First-principles data

Formula  Symmetry  System  Functional  Remark  Volume [Å³/atom]
tetragonal Ag4 Sb1 Sn1  P4mm  -  LDA  -  19.4
rhombohedral Pb3 Se2 Sn2 Te3  R3m  -  GGA-PBEsol  -  30.4
rhombohedral ordered Ga₀.₅Al₀.₅N  R3̄m  at 16 GPa  HSE06  -  8.3
hexagonal Al6 Sc1 Ti1  P6̄m2  -  PET-OMat-S (machine-learned potential)  -  16.6
GaAl4P5  I-4  +0.8% biaxial strain in the (001) plane  r²SCAN  -  20.6
hexagonal Al3 Ba1 Zn2  P6/mmm  -  LDA  -  19.5
TlGaF4  P4/mmm  -  r²SCAN  doubtful: two programs disagree under PBEsol  15.3
trigonal C2 Ga2 Hf1 Mo3  P3m1  -  GGA-PBEsol  -  13.6